HSE06 run on 4H-SiC in P63mc, interstitial Si, 4H polytype, charge +3, spin 1/2, about C3v symmetry, nucleus: C with 4 Si at 1.81 to 1.90 Å, 3.64 Å from the atom with the most spin, mean of 3 alike (remark: this charge is never the stable one) finished: isotropic ¹³C hyperfine coupling constant = 4.02 MHz, axial component b of the carbon-13 hyperfine tensor (A∥ = a + 2b) = 0.44 MHz, integrated spin magnetization in the atom's Voronoi volume = 0.003 electrons, PAW-sphere p spin population of the atom = 0.002 electrons
DD-PBE0 on HSE06 geometries run on diamond (C), As–vacancy pair (AsC–VC), charge +1, spin 1, about D3d symmetry, nucleus: C with 4 C at 1.54 to 1.56 Å, 2.46 Å from the atom with the most spin, mean of 6 alike finished: isotropic ¹³C hyperfine coupling constant = 3.30 MHz, axial component b of the carbon-13 hyperfine tensor (A∥ = a + 2b) = 1.18 MHz, integrated spin magnetization in the atom's Voronoi volume = 0.016 electrons
DD-PBE0 on HSE06 geometries run on β-Si₃N₄, C on the N site neighboring P on the Si site (CN–PSi), charge -1, spin 1/2, on the N site with 3 Si at a mean 1.74 Å, about Cs symmetry, nucleus: C with 1 P at 1.71 Å and 2 Si at 1.78 Å, part of the defect, 1.71 Å from the atom with the most spin (remark: this charge is never the stable one) finished: isotropic ¹³C hyperfine coupling constant = -5.71 MHz, axial component b of the carbon-13 hyperfine tensor (A∥ = a + 2b) = 1.92 MHz, integrated spin magnetization in the atom's Voronoi volume = 0.019 electrons
PBEsol on HSE06 geometries run on quartz (SiO₂) in #154, Al on the Si site neighboring C on the Si site (AlSi–CSi), charge 0, spin 1/2, about C1 symmetry, nucleus: C with 3 O at 1.24 to 1.30 Å, part of the defect, 2.52 Å from the atom with the most spin finished: isotropic ¹³C hyperfine coupling constant = -0.18 MHz, axial component b of the carbon-13 hyperfine tensor (A∥ = a + 2b) = 0.87 MHz, integrated spin magnetization in the atom's Voronoi volume = -0.001 electrons